First-principles data

Sb<sub>2</sub>FeGaO<sub>6</sub> [No. 146] by HSE06 → theoretical band gap 2.77 eV
SnSiO4 [P2] by PBE → theoretical band gap 2.48 eV
Ba<sub>2</sub>HfO<sub>4</sub> [No. 139] by r²SCAN → theoretical band gap 3.82 eV
NaAuC<sub>2</sub>N<sub>2</sub> [No. 148], (0001) plane strained biaxially by +1%, remaining dimensions unchanged by PBEsol → theoretical band gap 1.34 eV